Computed values

[r²SCAN] C2Mn4Ti5V2Zr [I-4m2]: magnetic moment = 0.3 μB/atom
[r²SCAN] Cu2Li2O3 [Immm]: magnetic moment = 0.0 μB/atom
[r²SCAN] F6NO5PZr2 [I4_1md]: magnetic moment = 0.0 μB/atom
[r²SCAN] In2O6W [P4_2/mnm]: magnetic moment = 0.0 μB/atom